First-principles data

According to DFT (r2SCAN), La₃YPSbBi₂ (Pm) has a mean distance from La to its 6 nearest neighbours of 3.222 Å and a mean distance from Y to its 6 nearest neighbours of 3.146 Å.

According to DFT (r2SCAN), La3Y2Ta2O12 (Cm) has a mean distance from La to its 6 nearest neighbours of 2.455 Å and a mean distance from Y to its 6 nearest neighbours of 2.352 Å.

According to DFT (r2SCAN), La5YMo2O12 (P1) (remark: not the ground state) has a mean distance from La to its 6 nearest neighbours of 2.432 Å.

At the DFT (r2SCAN) level, La₅Ta₂O₁₂ (C2/m) shows a mean distance from La to its 6 nearest neighbours of 2.470 Å.

According to DFT (r2SCAN), LaY₂Tl₃Se₆ (C2/m) has a mean distance from La to its 6 nearest neighbours of 3.006 Å and a mean distance from Y to its 6 nearest neighbours of 2.892 Å.

According to DFT (PBEsol), K₃LaY₂Te₆ (C2/m) has a mean distance from La to its 6 nearest neighbours of 3.187 Å and a mean distance from Y to its 6 nearest neighbours of 3.080 Å.